Computed values

When BaBeSi2O6 (Cc) is calculated with r²SCAN, the E_f is -3.07 eV atom⁻¹. We ran r2SCAN+rVV10 on BeHfN2 (I-42d) and found that its E_f is -1.29 eV atom⁻¹. We ran r²SCAN on tetragonal BeZnSi₂As₄ (I4̄2m, no. 121) and found that its E_f is -0.26 eV atom⁻¹. When Pd7Ga3 (C2/m) is calculated with PBE, the E_f is -0.58 eV atom⁻¹. We ran r²SCAN on orthorhombic Mn₃FeGeAs (Pmm2, no. 25) and found that its E_f is -0.27 eV atom⁻¹. We ran r²SCAN on Ag6Ni5O8 (P2/m) and found that its E_f is -0.74 eV atom⁻¹. We ran r2SCAN+rVV10 on monoclinic Bi₂ScGaO₆ (Pm, no. 6) and found that its E_f is -2.15 eV atom⁻¹. We ran r2SCAN+U on monoclinic Li₁₁Ni₅O₁₆ (Cm, no. 8) and found that its E_f is -1.53 eV atom⁻¹. We ran rev-vdW-DF2 on orthorhombic KH₂SeI (Pmma, no. 51) and found that its E_f is -0.54 eV atom⁻¹. We ran r²SCAN on chalcopyrite CdSnP₂ (I4̄2d, no. 122) and found that its E_f is -0.18 eV atom⁻¹. Experimentally, it has a formation enthalpy of -0.233 eV/atom. We ran r2SCAN+U+rVV10 on rhombohedral CoNbI₆ (R3, no. 146) and found that its E_f is -0.44 eV atom⁻¹. We ran PBE on RbLaS2 (R-3m) and found that its E_f is -1.91 eV atom⁻¹. When Hf9B2C8 (R-3m) is calculated with r²SCAN, the E_f is -1.06 eV atom⁻¹. When tetragonal RbLiSe (P4/nmm, no. 129) is calculated with PBE, the E_f is -1.19 eV atom⁻¹. When tetragonal Cs₂BaSrBi₂ (P4/nmm, no. 129) is calculated with r2SCAN+rVV10, the E_f is -0.90 eV atom⁻¹. We ran rev-vdW-DF2 on tetragonal TlO (P4mm, no. 99) and found that its E_f is -0.47 eV atom⁻¹. When Cs3AuC4 (R-3m) is calculated with HSE06, the E_f is 0.24 eV atom⁻¹. We ran r²SCAN on LiCaTiF6 (P-31c) and found that its E_f is -3.74 eV atom⁻¹. When orthorhombic LiSmB₄O₈ (P2₁2₁2, no. 18) is calculated with r2SCAN+rVV10, the E_f is -2.83 eV atom⁻¹. We ran HSE06 on monoclinic B₂O₂NH (C2, no. 5) and found that its E_f is -1.74 eV atom⁻¹. We ran r²SCAN on hexagonal Sc₂Re₃Al (P6₃/mmc, no. 194) and found that its E_f is -0.44 eV atom⁻¹. When Ba3Bi2O6 (I4/mmm) is calculated with r²SCAN, the E_f is -2.18 eV atom⁻¹. We ran r2SCAN+rVV10 on Li2MnO2 (C2) and found that its E_f is -1.97 eV atom⁻¹. We ran r²SCAN on triclinic NaNiRuO₄ (P1̄, no. 2) and found that its E_f is -1.33 eV atom⁻¹.